## monoclinic TeSe2 in #5
PET-OMat-S+D3(BJ) (machine-learned potential) results
enthalpy of mixing ΔH_mix with respect to pure P3121 selenium and P3121 tellurium: -29.26 meV atom⁻¹